Calculated properties

Formula, Symmetry, Method, Modulus of elasticity in shear [GPa], Elastic modulus (E) [GPa]
Mg12Ti3CO13N, P3m1, r2SCAN, 135, 324